{"formula": "V2Ru", "sg": "P-3m1", "xc": "r2SCAN meta-GGA", "lowest optical-branch frequency at the BZ center (negative for an imaginary mode) [cm-1]": 208.2}
{"formula": "SrMg2Sb2O8", "sg": "R-3", "case": "on the lattice of SrMg2P2O8", "xc": "GGA-PBEsol", "theoretical Eg [eV]": 2.19}
{"formula": "indium bismuth chloride (InBiCl₆)", "sg": "P312, no. 149", "xc": "vdW-DF", "mean atomic volume [Å³/atom]": 30.0}
{"formula": "strontium ruthenium iridium selenide (SrRuIrSe₆)", "sg": "P312, no. 149", "xc": "HSE06 hybrid DFT", "mean atomic volume [Å³/atom]": 22.6}
{"formula": "Zn₄Hg₂Se₄TeS", "sg": "Cm, no. 8", "xc": "PET-MAD-S 1.6 (machine-learned potential)", "formation enthalpy [eV atom⁻¹]": -0.60}
{"formula": "titanium silver fluoride (TiAgF₆)", "sg": "P1̄, no. 2", "case": "(001) plane strained biaxially by +0.5%", "xc": "DFT-LDA", "maximum site-projected spin moment [μ_B]": 0.567}
{"formula": "orthorhombic LaGaO3", "sg": "Pnma", "case": "+3% shear strain between [001] and [010]", "xc": "r2SCAN+D4", "energy relative to the unstrained structure [meV atom⁻¹]": 3.503, "σ_shear [GPa]": 3.186}
{"formula": "CuTl₃As₂Se₂", "sg": "P4̄m2, no. 115", "xc": "DFT-LDA", "theoretical Eg [eV]": 0.00}
{"formula": "cesium rubidium lanthanum oxide (CsRbLa₂O₄)", "sg": "P6̄m2, no. 187", "xc": "r2SCAN+D3(BJ)", "formation enthalpy [eV atom⁻¹]": -2.86}
{"formula": "zinc tin lead antimonide (Zn₂SnPbSb₄)", "sg": "I4̄, no. 82", "xc": "N12", "formation enthalpy [eV atom⁻¹]": 0.05}
{"formula": "LiIn₂SbTe₂", "sg": "I4̄m2, no. 119", "xc": "PET-OMAD-S (machine-learned potential)", "elastic stiffness constant C44 [GPa]": 15.95, "polycrystalline Poisson's ratio ν (Hill average)": 0.288, "polycrystalline longitudinal sound velocity [km/s]": 3.013, "transverse acoustic velocity vT in polycrystalline form [km/s]": 1.643, "Debye temperature ΘD from the average sound velocity [K]": 169.9}
{"formula": "Sr-Cu-In compound SrCu₂In₅", "sg": "C2/m, no. 12", "xc": "r2SCAN meta-GGA", "mean atomic volume [Å³/atom]": 22.9}